First-principles data

- La3Zn2Sb3O14 (R-3m, no. 166), holes in the valence band: r2SCAN+SOC Seebeck coefficient at 900 K and a carrier concentration of 1e+18 cm⁻³ 776 μV K⁻¹, Seebeck coefficient at 900 K and a carrier concentration of 1e+19 cm⁻³ 578 μV K⁻¹, Seebeck coefficient at 900 K and a carrier concentration of 1e+20 cm⁻³ 380 μV K⁻¹, Seebeck coefficient at 900 K and a carrier concentration of 1e+21 cm⁻³ 184 μV K⁻¹
- RbHoSe2 (R-3m), holes: r2SCAN+SOC Seebeck coefficient at 900 K and a carrier concentration of 1e+18 cm⁻³ 626 μV K⁻¹, Seebeck coefficient at 900 K and a carrier concentration of 1e+19 cm⁻³ 429 μV K⁻¹, Seebeck coefficient at 900 K and a carrier concentration of 1e+20 cm⁻³ 241 μV K⁻¹, Seebeck coefficient at 900 K and a carrier concentration of 1e+21 cm⁻³ 104 μV K⁻¹
- RhF3 (rhodium(III) fluoride) (R-3c, no. 167), holes in the valence band: r2SCAN+SOC (remark: The undoped crystal's own electrons and holes change the coefficient by 10 μV/K or more up to 10¹⁸ per cm³ at 900 K, and the second set's often at heavier doping and lower temperature too. Those values hang on the gap, and on giving electrons and holes the same relaxation time. r2SCAN usually makes a gap too narrow. HSE06 gives these bands a gap of 3.12 eV) Seebeck coefficient at 900 K and a carrier concentration of 1e+18 cm⁻³ 341 μV K⁻¹, Seebeck coefficient at 900 K and a carrier concentration of 1e+19 cm⁻³ 660 μV K⁻¹, Seebeck coefficient at 900 K and a carrier concentration of 1e+20 cm⁻³ 472 μV K⁻¹, Seebeck coefficient at 900 K and a carrier concentration of 1e+21 cm⁻³ 277 μV K⁻¹
- HfNiSi (Pnma, no. 62), holes in the valence band: HSE06+SOC Seebeck coefficient at 900 K and a carrier concentration of 1e+18 cm⁻³ -36 μV K⁻¹, Seebeck coefficient at 900 K and a carrier concentration of 1e+19 cm⁻³ -35 μV K⁻¹, Seebeck coefficient at 900 K and a carrier concentration of 1e+20 cm⁻³ -23 μV K⁻¹, Seebeck coefficient at 900 K and a carrier concentration of 1e+21 cm⁻³ 49 μV K⁻¹
- Ba3Ir(CN)3 (P6_3/m, no. 176), n-type conduction: HSE06+SOC Seebeck coefficient at 900 K and a carrier concentration of 1e+18 cm⁻³ -574 μV K⁻¹, Seebeck coefficient at 900 K and a carrier concentration of 1e+19 cm⁻³ -394 μV K⁻¹, Seebeck coefficient at 900 K and a carrier concentration of 1e+20 cm⁻³ -205 μV K⁻¹, Seebeck coefficient at 900 K and a carrier concentration of 1e+21 cm⁻³ -63 μV K⁻¹
- Ag3Co(CN)6 (P-31m), holes: r2SCAN+SOC Seebeck coefficient at 900 K and a carrier concentration of 1e+18 cm⁻³ 790 μV K⁻¹, Seebeck coefficient at 900 K and a carrier concentration of 1e+19 cm⁻³ 592 μV K⁻¹, Seebeck coefficient at 900 K and a carrier concentration of 1e+20 cm⁻³ 394 μV K⁻¹, Seebeck coefficient at 900 K and a carrier concentration of 1e+21 cm⁻³ 202 μV K⁻¹
- elpasolite Cs2NaYBr6, holes in the valence band: r2SCAN+SOC Seebeck coefficient at 900 K and a carrier concentration of 1e+18 cm⁻³ 789 μV K⁻¹, Seebeck coefficient at 900 K and a carrier concentration of 1e+19 cm⁻³ 590 μV K⁻¹, Seebeck coefficient at 900 K and a carrier concentration of 1e+20 cm⁻³ 392 μV K⁻¹, Seebeck coefficient at 900 K and a carrier concentration of 1e+21 cm⁻³ 197 μV K⁻¹
- β-platinic oxide (Pnnm, no. 58), n-type conduction: r2SCAN+SOC (remark: The undoped crystal's own electrons and holes change the coefficient by 10 μV/K or more up to 10¹⁸ per cm³ at 600 K and up to 10²⁰ at 900 K, and the second set's often at heavier doping and lower temperature too. Those values hang on the gap, and on giving electrons and holes the same relaxation time. r2SCAN usually makes a gap too narrow. HSE06 gives these bands a gap of 2.04 eV) Seebeck coefficient at 900 K and a carrier concentration of 1e+18 cm⁻³ -132 μV K⁻¹, Seebeck coefficient at 900 K and a carrier concentration of 1e+19 cm⁻³ -336 μV K⁻¹, Seebeck coefficient at 900 K and a carrier concentration of 1e+20 cm⁻³ -462 μV K⁻¹, Seebeck coefficient at 900 K and a carrier concentration of 1e+21 cm⁻³ -274 μV K⁻¹